DFT results

| formula | system | functional | remark | result |
|---|---|---|---|---|
| bare W(110) surface | reaction [C2H3O2]* + HfCp2Cl2 → Cl* + [C2H3O2]Hf(C5H5)2Cl* (HfCp2Cl2 = dichlorobis(cyclopentadienyl)hafnium) at a full inhibitor layer of acetic acid (bound by AcOH → C2H3O2* + ½ H2; 7.4 per nm²), less one molecule per cell,, A = 1.48 nm² per cell | r2SCAN+rVV10 | not checked against measurements; a structure isn't fully relaxed; from a constrained structure, not a true saddle; the true top may be higher | TS energy relative to separated reactants 1.71 eV; E$_{a}$ from the adsorbed state 2.15 eV |
| bare Ru(0001) surface | reaction [CH2O3S]H* + RuO4 → [CH2O3S]ORuO2(OH)* at a full inhibitor layer of methanesulfonic acid (bound by MeSO3H → CH3SO3* + ½ H2; 5.7 per nm²), A = 1.57 nm² per cell | r2SCAN+rVV10 | not checked against measurements | TS energy relative to separated reactants -0.32 eV; ΔE$_{r}$ for forming the adsorbed products from the non-interacting reactants -1.99 eV |
| amorphous SiO2 with 4.1 OH per nm² | reaction O-H* + Hf(NMe2)4 → O-Hf(NMe2)3* + HNMe2 (Hf(NMe2)4 = tetrakis(dimethylamido)hafnium) at a full inhibitor layer of HCOOH (bound by HCOOH + OH* → CHO2* + H2O; 4.1 per nm²), less one molecule per cell,, 1.45 nm² cell | r2SCAN+rVV10 | not checked against measurements; from a constrained structure, not a true saddle; one patch of a glass that a learned potential made; the slab has a lower form | TS energy relative to separated reactants -1.05 eV; E$_{a}$ from the adsorbed state 0.05 eV |
| amorphous HfO$_{2}$ with 6.7 OH/nm² | reaction O-H* + Hf(OtBu)4 → O-Hf(OtBu)3* + tBuOH (Hf(OtBu)4 = tetrakis(tert-butoxo)hafnium) at a full inhibitor layer of ethanol (bound by EtOH + OH* → C2H5O* + H2O; 5.9 per nm²), A = 1.19 nm² per cell | r2SCAN+rVV10 | not checked against measurements; a lower path may exist; from a constrained structure, not a true saddle; one patch of a glass that a learned potential made | TS energy relative to separated reactants 4.45 eV; change in transition-state energy due to the inhibitor (inhibited − uninhibited, most favorable site on each) 6.52 eV |